Calculated properties

ordered Sn0.1Si0.3Ge0.6 (Cm), at 2 GPa; HSE06; calculated smallest direct gap: 1.133 eV
kesterite Cu2ZnGeTe4, -0.5% biaxial strain in the (110) plane; PET-OMat-S (machine-learned potential); volume: 28 Å³ per atom
Pd8Te (I4/mmm), -1% uniaxial strain along [001]; PBEsol; density of states within about 0.2 eV of the Fermi level: 1.022 states/eV per atom; energy relative to the unstrained cell: 0.302 meV/atom; uniaxial stress, positive in tension: -0.695 GPa
La2PdSi3 (C2); OFR2; volume: 21 Å³ per atom
ordered W0.5Mo0.5SSe (P-6m2); HSE06+D3(BJ); mean electron effective mass: 0.43 electron masses
InAl5AsSb5 (P3m1); rev-vdW-DF2; hole mass (harmonic mean over directions): 0.143 m_e
MgSc2Au (Fm-3m); HSE06; lowest optical phonon at the zone centre (negative if imaginary): 76.31 cm⁻¹
Si3CSn2 (Imm2); r2SCAN; density of states within about 0.2 eV of the Fermi level: 0.117 states/eV per atom